{"formula": "Ce2SeS", "sg": "P4/mmm", "case": "(110) surface", "xc": "DFT-r2SCAN", "remark": "on (110), next to Ce", "barrier to splitting adsorbed H2 in r2SCAN [eV]": 0.85, "barrier to splitting gaseous H2 in r2SCAN [eV]": 0.627, "energy of H2's fragments side by side in r2SCAN [eV]": 0.14, "transition-state energy for splitting H2 in r2SCAN [eV]": 0.63}
{"formula": "Ca32ZrTi7N32", "sg": "P1", "xc": "r²SCANh", "net magnetic moment [μB per atom]": 0.00}
{"formula": "Hf3O", "sg": "R-3c", "case": "(01-12) surface", "xc": "DFT-r2SCAN", "surface energy [J/m²]": 2.22}
{"formula": "LiRh2Al", "sg": "Fm-3m", "xc": "DFT-r2SCAN", "shear modulus [GPa]": 78, "Young's modulus [GPa]": 202}
{"formula": "Sc2Pd3Ag3", "sg": "P63/mmc", "xc": "DFT-r2SCAN", "shear modulus [GPa]": 40, "Young's modulus [GPa]": 108}
{"formula": "CdGaF5", "sg": "C2/c", "case": "no spin", "xc": "DFT-r2SCAN", "density [g/cm³]": 4.82, "cohesive energy [eV/atom]": 3.90}
{"formula": "Ag2MgTe2(01-11) surface", "sg": "P-3m1", "xc": "r²SCAN+rVV10", "surface energy [J/m²]": 0.56}
{"formula": "CaPd2AsP", "sg": "I4/mmm", "xc": "DFT-r2SCAN", "volume [Å³ per atom]": 18.0}
{"formula": "Cu3TaTe4", "sg": "P-43m", "xc": "DFT-HSE06", "calculated least direct gap [eV]": 1.29, "calculated band gap with spin-orbit coupling [eV]": 0.53}
{"formula": "CoAs2O6", "sg": "P-31m", "xc": "DFT-r2SCAN", "volume [Å³ per atom]": 9.9}
{"formula": "FeIn8(PF6)7F6(110) surface", "sg": "P1", "xc": "DFT-r2SCAN", "surface energy [J/m²]": 0.08}
{"formula": "In23Se28", "sg": "Cm", "case": "(10-1) surface", "xc": "r²SCAN+rVV10", "surface energy [J/m²]": 0.41}
{"formula": "NbTe5", "sg": "Cmcm", "xc": "DFT-r2SCAN", "net magnetic moment [μB per atom]": 0.00}
{"formula": "TlAgTe(101) surface", "sg": "Pnma", "xc": "r²SCAN+rVV10", "surface energy [J/m²]": 0.43}
{"formula": "MnNi4(121) surface", "sg": "I4/m", "xc": "BEEF-vdW, on RPBE's structures", "adsorption energy of O by BEEF-vdW [eV]": -0.20}
{"formula": "Pb4GeTeS4", "sg": "R3m", "xc": "r²SCAN+rVV10", "volume [Å³ per atom]": 26.4}
{"formula": "La2Be2GeO7", "sg": "P-421m", "xc": "DD-r²SCANH with spin-orbit coupling", "excess of the least direct gap over the band gap by DD-r2SCANH [eV]": 0.00}
{"formula": "Mo2(PO4)(P2O7)", "sg": "C2", "xc": "r²SCAN+U", "shear modulus [GPa]": 39, "Young's modulus [GPa]": 100}
{"formula": "Pd4Se(001) surface", "sg": "P-421c", "xc": "r²SCAN+rVV10", "surface energy [J/m²]": 1.52}
{"formula": "MnNiBi", "sg": "F-43m", "xc": "DFT-r2SCAN", "remark": "another defect is cheaper", "energy of the cheapest swap of two unlike atoms [eV]": 1.94}
{"formula": "ScPd2Au(021) surface", "sg": "Pmmn", "xc": "r²SCAN+rVV10", "work function [eV]": 4.20}
{"formula": "CaZn7Sn16O40", "sg": "Fmm2", "xc": "r²SCANh", "calculated band gap [eV]": 2.67}
{"formula": "Pd6ZnBi", "sg": "P4/mmm", "case": "(112) surface", "xc": "the study of adsorption in BEEF-vdW (on RPBE's structures)", "spread of the adsorption energy of O over BEEF-vdW's ensemble [eV]": 0.24, "spread of the adsorption energy of CO over BEEF-vdW's ensemble [eV]": 0.21, "spread of the adsorption energy of O less that of CO over BEEF-vdW's ensemble [eV]": 0.33}
{"formula": "CsZnBi", "sg": "P-6m2", "xc": "r²SCAN+rVV10", "volume [Å³ per atom]": 38.1}
{"formula": "Ne63F", "sg": "Fm-3m", "xc": "DFT-HSE06", "calculated band gap [eV]": 0.00}
{"formula": "HfNb2C2N", "sg": "Immm", "xc": "DFT-r2SCAN", "net magnetic moment [μB per atom]": 0.00}
{"formula": "BaPd3Sb", "sg": "Imma", "xc": "r²SCAN+rVV10", "volume [Å³ per atom]": 23.6}
{"formula": "hexagonal Pd2Ge", "sg": "P-62m", "case": "interstitial H", "xc": "DFT-r2SCAN", "binding energy of one added H atom [eV]": -0.55, "volume that one added H atom takes up [Å³]": 3.8, "change of the cell's net moment with one H atom added [μB]": 0.00}
{"formula": "Sr3Pd2O5", "sg": "Immm", "case": "ion: O, by: vacancy, directions: 1", "xc": "r²SCAN (on a learned potential's structures, which DFT didn't relax again where its forces were small, with any size correction from that potential's own relaxations)", "migration barrier for O by vacancies along the easiest path [eV]": 1.45}
{"formula": "Ta2Se", "sg": "P4/nmm", "xc": "r²SCAN+rVV10", "formation energy [eV per atom]": -0.54}
{"formula": "Sc2Mo3Ge4", "sg": "Pnma", "xc": "DFT-r2SCAN", "density [g/cm³]": 7.49, "energy above competing phases [meV/atom]": -90, "cohesive energy [eV/atom]": 5.07, "states at Fermi level [per eV per atom]": 0.34}
{"formula": "Lu5Pt3", "sg": "P63/mcm", "case": "(11-22) surface", "xc": "DFT-r2SCAN", "work function [eV]": 3.38}